Simulation summary

Task: estimate the r2SCAN on r2SCAN+rVV10 geometries result for a surface Ti atom (bonded to 5 N, and to F of the adsorbate; 0.1 Å below the adsorbate-free surface's top heavy atom; one of 4 alike) beside intact adsorbed HfF4 on clean TiN(100) surface (adsorption density 0.86 nm⁻²).
Answer: Bader charge of Ti (ground state) 1.84 e and Bader charge of Ti (with the core hole, counting its charge) 1.47 e

Task: estimate the r2SCAN on r2SCAN+rVV10 geometries result for a surface Ti atom (bonded to 7 Si, and to F of the adsorbate; 0.2 Å above the adsorbate-free surface's top heavy atom; one of 2 alike) beside reacted XeF2 (split into Xe (on Ti) and 2 × F (on Ti)) on clean C54-TiSi₂(001) slab (adsorption density 0.64 nm⁻²) (remark: the thin slab distorts; the surface is metastable, as it has a lower form; other products may be lower).
Answer: Bader charge of Ti (ground state) 1.51 e and Bader charge of Ti (with the core hole, counting its charge) 1.10 e